## monoclinic HfO2 [P21/c], v_O–C_O, at O sites with 3 Hf neighbors (average 2.08 Å) and 3 Hf neighbors (average 2.08 Å), spin moment 1 μB in the +3 charge state and 0 μB in the +2 charge state, with the +2 charge state in a metastable structure
HISS results
remark: it has rearranged away from the named sites; one charge is never the lowest (negative U); such values missed their lab check
vertical emission energy for recombination of a conduction band electron with the defect in charge state +3: 1.86 eV
vertical photoionization energy for electron emission from charge state +2: 4.37 eV

## monoclinic ZrO2 [P21/c], C on O's site, on the O site with 4 Zr neighbours at a mean 2.21 Å, net spin 1 μB at charge -1 and 0 μB at charge -2
r2SCAN meta-GGA results
remark: one charge is never the lowest (negative U); such energies were too low in their lab check
vertical emission energy for recombination of a conduction band electron with the defect in charge state -1: 1.18 eV
vertical photoionization energy for electron emission from charge state -2: 2.90 eV

## 4H-SiC [P63mc], Al on Si's site next to a vacancy of C, on the hexagonal site of C and the quasi-cubic site of Si, net spin 0 μB at charge +1 and 1 μB at charge 0, in a metastable form at charge +1
HSE06 hybrid DFT results
remark: such energies were too low in their lab check
vertical emission energy for recombination of a conduction band electron with the defect in charge state +1: 0.77 eV
vertical photoionization energy for electron emission from charge state 0: 1.67 eV
Eem for hole capture at q = 0 (vertical, if radiative): 1.47 eV
vertical absorption energy for exciting a valence band electron to the defect at charge +1: 2.37 eV

## cubic diamond (C), H_i–As_C, spin-polarized, total moment 1 μB at charge state +1 and 0 μB at charge state 0, not the lowest-energy structure but a metastable one at charge state 0
DD-r2SCAN results
remark: the pair isn't bound at some charges; such values missed their lab check
vertical emission energy for recombination of a conduction band electron with the defect in charge state +1: 2.38 eV
vertical photoionization energy for electron emission from charge state 0: 2.89 eV
Eem for hole capture at q = 0 (vertical, if radiative): 2.70 eV
vertical absorption energy for exciting a valence band electron to the defect at charge +1: 3.21 eV

## diamond cubic Si [Fd-3m], In_Si–Ge_Si, overall spin moment 1 μB when the defect charge is 0, 0 μB when it is -1
HSE06 hybrid DFT results
remark: such energies were too low in their lab check
vertical emission energy for recombination of a conduction band electron with the defect in charge state 0: 0.83 eV
vertical absorption energy for exciting a valence band electron to the defect at charge 0: 0.31 eV

## α-Al2O3 [R-3c], Te_O center, overall spin moment 0 μB when the defect charge is +2, 1 μB when it is +1
r2SCAN meta-GGA results
remark: such energies were too low in their lab check
vertical emission energy for recombination of a conduction band electron with the defect in charge state +2: 2.72 eV
vertical photoionization energy for electron emission from charge state +1: 6.01 eV
Eem for hole capture at q = +1 (vertical, if radiative): 1.14 eV
vertical absorption energy for exciting a valence band electron to the defect at charge +2: 4.43 eV

## wurtzite ZnO [P63mc], v_O–Ga_Zn, overall spin moment 1 μB when the defect charge is +2, 0 μB when it is +1
r2SCAN meta-GGA results
remark: one charge is never the lowest (negative U); the pair isn't bound at some charges; one charge would lose its carrier to a band; such energies were too low in their lab check
vertical emission energy for recombination of a conduction band electron with the defect in charge state +2: 0.31 eV
vertical absorption energy for exciting a valence band electron to the defect at charge +2: 0.95 eV

## β-Ga2O3 [C2/m], Ir on Ga's site, on the Ga site with 6 O neighbours at a mean 2.00 Å, net spin 2 μB at charge +2 and 1 μB at charge +1
r2SCAN meta-GGA results
remark: such energies were too low in their lab check
vertical emission energy for recombination of a conduction band electron with the defect in charge state +2: 1.82 eV

## wurtzite GaN, N_i–Fe_Ga, spin-polarized, total moment 3 μB at charge state +1 and 4 μB at charge state 0, not the lowest-energy structure but a metastable one at charge state +1
r2SCAN meta-GGA results
remark: may be a broken-symmetry spin state; such energies were too low in their lab check
vertical emission energy for recombination of a conduction band electron with the defect in charge state +1: 0.86 eV
vertical photoionization energy for electron emission from charge state 0: 1.91 eV
Eem for hole capture at q = 0 (vertical, if radiative): 0.45 eV
vertical absorption energy for exciting a valence band electron to the defect at charge +1: 1.50 eV

## HfZrO4 [Pc], v_Hf center, overall spin moment 1 μB when the defect charge is -3, 0 μB when it is -4
HISS results
remark: one charge is never the lowest (negative U); the host also self-traps holes; such values missed their lab check
Eem for hole capture at q = -4 (vertical, if radiative): 0.60 eV
vertical absorption energy for exciting a valence band electron to the defect at charge -3: 4.16 eV

## wurtzite AlN [P63mc], H_i–Ti_Al, spin-polarized, total moment 1 μB at charge state +1 and 0 μB at charge state 0, not the lowest-energy structure but a metastable one at charge state +1
HSE06 hybrid DFT results
remark: one charge is never the lowest (negative U); such energies were too low in their lab check
vertical emission energy for recombination of a conduction band electron with the defect in charge state +1: 3.07 eV
vertical photoionization energy for electron emission from charge state 0: 5.27 eV
Eem for hole capture at q = 0 (vertical, if radiative): 0.32 eV
vertical absorption energy for exciting a valence band electron to the defect at charge +1: 2.52 eV